## Ag₃RhCa₄(101̄0) (R3̄m, rhombohedral), 5.8 Å film
DFT-PBEsol results
density of states within about 0.2 eV of the Fermi energy: 0.519 states/eV per atom

## Pd4In3Al (R3), neutral Pd-on-Al antisite, 32-atom cell, from the pure elements
PET-MAD-S 1.6 (machine-learned potential) results
defect formation enthalpy ΔH_f: 1.16 eV

## SnGe₂SiTe₅S₃ (P1, triclinic)
MACE-MPA-0+D3(BJ) (machine-learned potential) results
atomic volume: 29.3 Å³ per atom

## La3Al4Si6 (P-3m1), neutral Al vacancy (site 1 of 2), 52-atom cell, from the pure elements
r2SCAN+SOC results
remark: doubtful: it includes the strain energy of another functional's geometry
defect formation enthalpy ΔH_f: 1.25 eV